Simulation summary

DFT (PBEsol) run on Co₂Pd₂Mn [R3m, no. 160], -1.2% biaxial strain parallel to (0001) finished: perpendicular strain ε_⊥ along the (0001) normal = 0.877 %
DFT (PBEsol) run on Ni₃CuAl₄ [R3̄m, no. 166], -1% biaxial strain parallel to (0001) finished: perpendicular strain ε_⊥ along the (0001) normal = 0.504 %
DFT (PBEsol) run on In₃GaO₆ [R3, no. 146], +0.75% biaxial strain parallel to (0001) finished: perpendicular strain ε_⊥ along the (0001) normal = -0.734 %
DFT (PBE) run on Mg₂TiGeO₆ [R3, no. 146], +0.8% biaxial strain parallel to (0001) finished: perpendicular strain ε_⊥ along the (0001) normal = -0.486 %